{"compound": "In₄SiTe₄", "space_group": "Pa3̄, no. 205", "method": "r²SCAN+rVV10", "density [g/cm³]": 5.76, "energy above competing phases [meV/atom]": 88, "cohesive energy [eV/atom]": 3.13}
{"compound": "BiMgZnO₂(AsO₄)", "space_group": "P2₁/m, no. 11", "method": "r2SCAN meta-GGA", "density [g/cm³]": 5.99, "energy above competing phases [meV/atom]": 34, "cohesive energy [eV/atom]": 4.33}